Relaxed structures from a DFT study of these cases:
- B2H6 adsorbed on Si0.5Ge0.5(100)-(2×1), with one H on each dimer atom
- the reaction Ge-H* + B2H6 → Ge-B2H5* + H2 on Si0.5Ge0.5(100)-(2×1), with one H on each dimer atom
- the reaction Si-H* + B2H6 → Si-B2H5* + H2 on Si0.5Ge0.5(100)-(2×1), with one H on each dimer atom
- the reaction B2H6 → B2H5* + H* (opening one of the surface's Si-Ge bonds) on Si0.5Ge0.5(100)-(2×1), with one H on each dimer atom

They can include metastable forms and reference structures, such as a clean host or a free molecule. Learned potentials proposed many of the starting structures, and made any amorphous part.

A slab (B2Ge28H30Si28), relaxed in r2SCAN+rVV10 with the first 32 atoms held:
88
Lattice="11.0667 0 0 0 11.0667 0 0 0 30" pbc="T T F"
H 3.598 0.842 6.015
H 9.121 0.841 6.005
H 4.704 1.916 6.021
H 10.257 1.954 6.036
H 0.807 3.582 6.037
H 6.372 3.599 6.017
H 1.93 4.685 6.029
H 7.483 4.721 6.046
H 9.133 6.326 6.044
H 3.584 6.371 6
H 4.724 7.489 6.036
H 10.237 7.505 6.044
H 0.831 9.102 6.049
H 6.342 9.119 6.042
H 1.928 10.234 6.017
H 7.467 10.225 6.018
Ge 2.767 0 6.959
Ge 8.3 0 6.959
Si 0 2.767 6.959
Ge 5.533 2.767 6.959
Ge 2.767 5.533 6.959
Si 8.3 5.533 6.959
Si 0 8.3 6.959
Si 5.533 8.3 6.959
Si 1.383 1.383 8.343
Ge 6.917 1.383 8.343
Si 4.15 4.15 8.343
Ge 9.683 4.15 8.343
Si 1.383 6.917 8.343
Si 6.917 6.917 8.343
Ge 4.15 9.683 8.343
Ge 9.683 9.683 8.343
Si 2.725 2.806 9.674
Si 0.051 5.512 9.703
Ge 5.532 5.534 9.72
Ge 2.755 8.279 9.743
Si 8.258 8.303 9.687
Si 5.55 11.046 9.715
Ge 11.065 0.046 9.759
Ge 8.333 2.74 9.787
Ge 4.117 1.382 10.985
Ge 9.664 6.9 10.984
Si 1.367 4.125 11.135
Si 6.933 4.165 11.057
Si 1.397 9.705 11.055
Si 9.717 1.397 11.23
Ge 4.164 6.92 11.224
Ge 6.907 9.666 11.17
Ge 5.537 2.773 12.36
Si 8.279 5.544 12.354
Ge 11.049 8.33 12.355
Si 2.768 11.058 12.36
Si 0.036 2.763 12.582
Ge 2.726 5.493 12.613
Si 5.541 8.305 12.645
Ge 8.344 11.056 12.637
Si 1.458 1.288 13.829
Ge 9.638 4.248 13.842
Si 6.998 6.84 13.848
Si 4.081 9.773 13.838
Ge 6.831 1.437 13.929
Ge 4.227 4.076 13.94
Ge 1.274 6.987 13.916
Si 9.785 9.605 13.915
Si 4.999 0.454 15.109
Ge 3.267 2.176 15.142
Ge 7.782 3.326 15.148
Si 6.067 5.075 15.106
Ge 8.815 7.774 15.128
Ge 2.264 8.869 15.12
Si 0.513 10.588 15.076
Si 10.538 6.031 15.165
H 5.35 0.045 16.501
H 0.049 2.937 16.535
H 5.715 5.483 16.499
H 0.168 10.994 16.471
H 2.857 2.52 16.585
H 8.177 2.983 16.597
H 8.378 8.161 16.55
H 2.665 8.528 16.565
H 1.111 4.649 16.858
B 0.073 5.446 16.994
B 0.3 3.743 17.375
H 10.324 4.546 17.491
H 0.324 6.243 17.845
H 7.915 5.603 18.082
H 0.69 3.428 18.453
H 8.225 5.676 18.753

A slab (B2Ge28H28Si28), relaxed in r2SCAN+rVV10 with the first 32 atoms held:
86
Lattice="11.0667 0 0 0 11.0667 0 0 0 30" pbc="T T F"
H 3.598 0.842 6.015
H 9.121 0.841 6.005
H 4.704 1.916 6.021
H 10.257 1.954 6.036
H 0.807 3.582 6.037
H 6.372 3.599 6.017
H 1.93 4.685 6.029
H 7.483 4.721 6.046
H 9.133 6.326 6.044
H 3.584 6.371 6
H 4.724 7.489 6.036
H 10.237 7.505 6.044
H 0.831 9.102 6.049
H 6.342 9.119 6.042
H 1.928 10.234 6.017
H 7.467 10.225 6.018
Ge 2.767 0 6.959
Ge 8.3 0 6.959
Si 0 2.767 6.959
Ge 5.533 2.767 6.959
Ge 2.767 5.533 6.959
Si 8.3 5.533 6.959
Si 0 8.3 6.959
Si 5.533 8.3 6.959
Si 1.383 1.383 8.343
Ge 6.917 1.383 8.343
Si 4.15 4.15 8.343
Ge 9.683 4.15 8.343
Si 1.383 6.917 8.343
Si 6.917 6.917 8.343
Ge 4.15 9.683 8.343
Ge 9.683 9.683 8.343
Si 2.725 2.806 9.674
Si 0.051 5.512 9.703
Ge 5.532 5.534 9.72
Ge 2.754 8.279 9.743
Si 8.258 8.303 9.687
Si 5.55 11.046 9.715
Ge 11.064 0.046 9.759
Ge 8.333 2.74 9.787
Ge 4.117 1.383 10.985
Ge 9.664 6.9 10.984
Si 1.367 4.125 11.135
Si 6.933 4.165 11.057
Si 1.397 9.705 11.055
Si 9.717 1.396 11.23
Ge 4.164 6.92 11.223
Ge 6.907 9.666 11.17
Ge 5.537 2.774 12.361
Si 8.279 5.544 12.354
Ge 11.049 8.33 12.356
Si 2.768 11.058 12.359
Si 0.036 2.763 12.581
Ge 2.727 5.492 12.613
Si 5.541 8.305 12.645
Ge 8.343 11.056 12.637
Si 1.458 1.288 13.829
Ge 9.638 4.247 13.841
Si 6.998 6.839 13.847
Si 4.081 9.773 13.838
Ge 6.83 1.437 13.929
Ge 4.228 4.078 13.942
Ge 1.274 6.987 13.915
Si 9.785 9.605 13.916
Si 4.998 0.455 15.109
Ge 3.266 2.177 15.142
Ge 7.782 3.326 15.147
Si 6.069 5.075 15.108
Ge 8.814 7.772 15.127
Ge 2.264 8.869 15.119
Si 0.513 10.589 15.077
Si 10.538 6.031 15.162
H 5.349 0.045 16.501
H 5.725 5.482 16.503
H 0.169 10.995 16.472
H 2.854 2.52 16.584
H 0.033 2.948 16.555
H 8.176 2.983 16.596
H 8.379 8.151 16.552
H 2.665 8.526 16.564
H 1.102 4.658 16.876
B 0.065 5.458 16.998
B 0.285 3.756 17.393
H 10.312 4.567 17.506
H 0.317 6.262 17.84
H 0.671 3.446 18.473
